compound & symmetry & case & theory & remark & H vibrational energy ħω (lowest of three modes, frozen host lattice) [meV] & energy quantum of the second-highest of the three localised hydrogen vibrations with the host held fixed [meV] & highest of the three localised-mode energies of hydrogen (frozen host) [meV] \\
\hline
NTi & #225 & bound H–vacancy pair, with the vacancy on the Ti site,, H coordinated by 1 N & r2SCAN & - & 89 & 89 & 398 \\
Si2Ti & #70 & hydrogen interstitial defect, other low-energy H position, 2 Si + 2 Ti coordination, distance to nearest ideal Si site 1.50 Å & r2SCAN & - & 91 & 137 & 195 \\
ZrSi2 & Cmcm & H trapped at a vacancy of Zr, H next to 1 Si and 1 Zr & r2SCAN & it has a very soft mode at the vacancy, so its vibrations are rough & 28 & 142 & 163 \\
CW2 & #162 & bound H–vacancy pair, with the vacancy on the W site,, H coordinated by 3 W and 1 C & r2SCAN & - & 77 & 99 & 206 \\
RhAl & Pm-3m & H trapped at a vacancy of Al, H next to 2 Rh and 1 Al & r2SCAN & - & 56 & 133 & 145 \\
TaB2 & P6/mmm & interstitial H, most stable site, H next to 2 B and 3 Ta & r2SCAN & the real crystal is probably full of vacancies, unlike this ideal one & 57 & 190 & 190 \\
Pd & #225 & hydrogen interstitial defect, a further low-energy defect structure, 6 Pd adjacent to the H atom, which lies 1.96 Å from the closest ideal Pd site & r2SCAN & run without spin, though r2SCAN would give the crystal moments & 34 & 34 & 34 \\